Task: estimate the PBE0-D4//rev-vdW-DF2 result for solid Ti(C3H9SSi)2(C5H5)2 (C3H9SSi has SMILES C[Si](C)(C)[S-]) (molecular solid, P21/c, 8 f.u. per primitive cell) (remark: the same calculation in rev-vdW-DF2 missed its lab check on differences between like compounds).
Answer: ΔE_sub (static, no vibrations) 122.0 kJ mol⁻¹, enthalpy of sublimation at 298 K, estimated as the static sublimation energy minus 2RT 117.0 kJ mol⁻¹ and change in D4 dispersion energy on sublimation (static, gas minus crystal) 131.8 kJ mol⁻¹

Q: What does BEEF-vdW on rev-vdW-DF2 geometries give for an ordered monolayer of the thiol C11H24S (R-SH → RS* + ½ H2, R = undecyl) on pristine Rh(111) (4.02 molecules/nm², 1 per cell) (remark: this kind of calculation missed its lab check; such changes were mostly too negative)?
A: The WF shift vs. uncoated substrate is -1.41 eV.

Task: estimate the r²SCAN result for Cu incorporated on the Si sublattice at the CoSi2/3C-SiC coincidence interface (both crystals (111)-oriented and Si-terminated) (one solute per 1.10 nm² of interface, lattice-matched at 9:13 surface cells with a 13.9° twist, mismatch strain of 1.5% and 1.5% taken up by SiC) (remark: not checked against measurements; an idealized interface, with no sites tried inside the SiC).
Answer: energy change on moving the solute from a substitutional site in bulk CoSi2 to the most stable segregation site -0.41 eV

Q: What does HSE06 give for Hf-site In adjacent to O-site F in monoclinic HfO2 (ground-state configuration in each charge state) (remark: not checked against measurements)?
A: The relaxation volume ΔV_rel of the 0 charge state is 3.0 Å3, the slope of the defect formation energy versus biaxial strain in the (001) plane (tensile positive) for charge state 0 is -47 meV/% and the formation energy change per unit tensile strain under [100] uniaxial stress, defect charge 0 is -23 meV/%.

Task: estimate the HISS result for defect complex of W_Ga and F near the interface of amorphous HfO2 on amorphous InGaZnO4 (in the amorphous InGaZnO4, 2.8 Å away from interface 1) (remark: one site in one model; its depth differs with its charge; not checked against measurements).
Answer: dissociation energy for release of a free F atom, defect charge q = +2 in both initial and final states 4.58 eV

Q: What does PBEsol ΔSCF on r²SCAN geometries give for a Si atom (bonded to 3 O at 1.62 to 1.68 Å and 1 Si at 2.46 Å; 1.4 Å from the defect's centre; 3.5 Å into the amorphous SiO2 from the electrode's outer plane) at an O vacancy (3.9 Å into the amorphous SiO2 from the electrode's outer plane) in a stack of amorphous SiO2 between TiN(001) electrodes with 1.7 more O per nm² (remark: atoms' shifts narrowly missed their lab check; one small model of the interface; the shift's zero is unsure by a few tenths of an eV; the frozen core made Si's shifts 12% too large in test molecules)?
A: The Si 2p binding energy shift with respect to the average in defect-free amorphous SiO2 at 3–5.5 Å from the metal is -1.10 eV, the initial-state part of the Si 2p XPS chemical shift, measured from the mean line position 3–5.5 Å away from the metal in amorphous SiO2 with the defect absent is -0.35 eV and the final-state term of ΔEB(Si 2p) relative to the mean EB at 3–5.5 Å from the metal in defect-free amorphous SiO2 is -0.75 eV.

Q: What does HSE06 give for P-site Cl in GaP (net spin moment: 1 μB for charge +1, 0 μB for charge 0) (remark: one charge is never the lowest (negative U))?
A: The mass-weighted structural difference ΔQ = (Σ mi ΔR_i²)^½ between charge states +1 and 0 is 12.53 amu^½ Å and the largest single-atom relaxation between charge states +1 and 0 is 0.94 Å.

Q: What does r²SCAN give for Bi migration by the vacancy mechanism in Hf (space group P63/mmc) (on Hf's site, paired with a vacancy of Hf) (remark: not checked against measurements)?
A: The barrier to migration parallel to the (001) plane is 0.99 eV, the upper bound on the migration barrier for three-dimensional diffusion is 1.16 eV, the highest transition-state energy among the impurity hops, referenced to the ground-state impurity–vacancy complex is 0.99 eV and the binding energy of the solute–vacancy pair (positive values mean binding) is 0.40 eV.

Q: What does optB88-vdW//rev-vdW-DF2 give for the splitting of surface-bound WOCl4 into adsorbed WCl4 and one oxygen adatom on the silicon-terminated (112) face of tetragonal WSi2 precovered with 6.4 chlorine atoms per square nanometer (lateral cell area: 1.24 nm²) (remark: the same calculation in rev-vdW-DF2 missed its lab check on clean surfaces' barriers; the layer has a lower arrangement that the search missed; the saddle has no imaginary mode on a rigid slab; the surface itself rearranges; the layer rearranges into a higher form than its reference, and a lower one may exist; may include a further rebuilding of the surface; the clean surface was searched harder than the layer; DFT didn't follow the whole path; the saddle is mainly another motion than the bond's breaking; it binds differently on the clean surface)?
A: The transition-state energy relative to that on the clean surface, both referenced to the gas phase is 2.13 eV.

Q: What does r²SCAN on HSE06 geometries give for a H interstitial adjacent to Hf-site W in ordered Hf0.5Zr0.5O2 (space group Pc) (polar orthorhombic phase, Hf and Zr in alternate (001) planes, charge -1, spin 1, about C1 symmetry, nucleus: O with 1 W at 2.10 Å, 1 Hf at 2.14 Å and 1 Zr at 2.14 Å, 2.1 Å from the atom with the most spin)?
A: The ¹⁷O quadrupole coupling constant is -2.29 MHz and the atomic spin population (Voronoi partitioning) is 0.066 electrons.

Task: estimate the optB86b-vdW on r²SCAN geometries result for Si-site Sb in CoSi2 (space group Fm-3m) (remark: not checked against measurements).
Answer: defect formation energy of dissolved Sb, chemical potentials fixed by bulk Sb and bulk Si 1.68 eV

Task: estimate the HSE06 result for Ge on Al's site next to Li on Al's site in wurtzite AlN (space group P63mc) (charge +1, spin 1, about C1 symmetry, nucleus: Al with 4 N at 1.87 to 1.89 Å, 1.89 Å from the atom with the most spin, mean of 2 alike) (remark: the ground state is unsure; the isotropic part lacks core polarization).
Answer: a_iso(²⁷Al) -13.4 MHz and ²⁷Al dipolar hyperfine coupling b (A∥ = a_iso + 2b) 0.61 MHz

Task: estimate the DD-r²SCAN + one-dimensional multiphonon theory with HSE06 coupling result for O-site Te in ZnO (net spin moment: 1 μB for charge +1, 0 μB for charge 0) (remark: from an extrapolated curve; depends on where the coupling is taken; such values missed their lab check badly, and real capture can be far faster).
Answer: σp(T = 300 K) for direct multiphonon capture of a hole at a defect of charge 0 6.4e-18 cm²

Q: What does r²SCAN+rVV10 give for the reaction O-Zr(NMe2)3* → O-ZrH(NMe2)2* + MeN=CH2 (β-hydride elimination; following O-H* + Zr(NMe2)4 → O-Zr(NMe2)3* + HNMe2; the grafted Zr is bonded to two O of the surface) on hydroxylated monoclinic ZrO2(-111), with 4.5 bridging OH per nm² (1.33 nm² cell)?
A: The highest occupied level of the slab relative to the vacuum level before the reaction is -4.98 eV, the vacuum-referenced LUMO level of the slab prior to the reaction is -1.84 eV and the change in the slab's outward dipole per supercell on going from the initial surface to the saddle point is 0.16 e Å.

Q: What does DD-PBE0 give for interstitial H in amorphous In-Ga-Sn oxide (In:Ga:Sn = 4:1:1) (155-atom sample no. 2) (remark: a learned potential made the glass; the activation energy is too high, to judge by measurements on In-Ga-Zn oxides)?
A: The effective long-range hopping barrier with the deepest site as energy zero, charge +1 is 1.27 eV.

Q: What does HSE06 give for Si on Se's site in free-standing monolayer 1T-SnSe2?
A: The most stable charge state for EF at midgap is 1 e, the highest thermodynamically stable charge state is 2 e and the stable charge state, min. is 0.00 e.